Computed values

Calculations on bromine transfer from adsorbed SiH2Br2 to the Si-terminated (10-11) surface of hexagonal MoSi2 to form adsorbed SiH2Br with rev-vdW-DF2 (remark: the saddle is mainly another motion than the bond's breaking; further bonds break past the saddle) yield a breaking Br-Si bond distance at the TS of 2.24 angstrom, a magnitude of the TS imaginary frequency with the slab atoms held fixed of 20 cm-1, a Q_ads^TS (Bader, net) of -0.05 e and a ZPE correction to E_a,fwd of -0.02 eV.
With rev-vdW-DF2, we obtain for SiH2Br2(ads) → SiH2Br(ads) + Br(ads) on Si-terminated TaSi2(10-12) (remark: it probably has a faster way to split) a breaking Br-Si bond distance at the TS of 2.77 angstrom, a magnitude of the TS imaginary frequency with the slab atoms held fixed of 106 cm-1, a Q_ads^TS (Bader, net) of -0.90 e and a ZPE correction to E_a,fwd of -0.02 eV.
With rev-vdW-DF2, we obtain for the reaction SiBrI2* → SiI2* + Br* on Si-terminated Mo3Si(110) a breaking Br-Si bond distance at the TS of 3.21 angstrom, a magnitude of the TS imaginary frequency with the slab atoms held fixed of 82 cm-1, a Q_ads^TS (Bader, net) of -0.53 e and a ZPE correction to E_a,fwd of -0.01 eV.
With rev-vdW-DF2, we obtain for SiBr3I(a) → SiBr2I(a) + Br(a) on the Si-terminated (111) face of TiSi2, Strukturbericht C54 a breaking Br-Si bond distance at the TS of 2.46 angstrom, a magnitude of the TS imaginary frequency with the slab atoms held fixed of 55 cm-1, a Q_ads^TS (Bader, net) of -0.34 e and a ZPE correction to E_a,fwd of -0.02 eV.